In₂O₃(111) (bixbyite, clean surface), surface In atom (bonded to 4 O, and to Cl of the adsorbate; 1.0 Å below the adsorbate-free surface's top heavy atom) beside reacted MoO2Cl2 (split into ClMoO2 (on In and O) and Cl (on In)), coverage = 0.56/nm2 | HSE06 ΔSCF on r2SCAN+rVV10 geometries (remark: its lab check passed, but had no case like this; its calibration, in a metal, may not carry over; other products may be lower) | In 3d5/2 core-electron binding energy (CEBE) from the adsorbate-free substrate's vacuum level on a scale anchored to one measured line 449.97 eV
bare amorphous InGaZnO4, surface In atom (bonded to 6 O; 3.7 Å below the adsorbate-free surface's top heavy atom) beside reacted InEt3 (split into C4H10In (on O) and C2H5 (on In)), coverage 0.86 per nm² | PBEsol ΔSCF on r2SCAN+rVV10 geometries (remark: its lab check passed, but had no case like this; one small patch, and a learned potential made the glass; its calibration, in a metal, may not carry over; other products may be lower) | In 3d5/2 core-electron binding energy (CEBE) from the adsorbate-free substrate's vacuum level on a scale anchored to one measured line 450.22 eV
bare Si(100), with buckled dimers (p(2×2)), In atom (bonded to 3 C, and to Si of the surface) of intact adsorbed InMe3, coverage 0.85 per nm² | PBEsol ΔSCF on r2SCAN+rVV10 geometries (remark: its lab check passed, but had no case like this; its calibration, in a metal, may not carry over; at best metastable, as a reacted form is lower) | In 3d5/2 core-electron binding energy (CEBE) from the adsorbate-free substrate's vacuum level on a scale anchored to one measured line 447.77 eV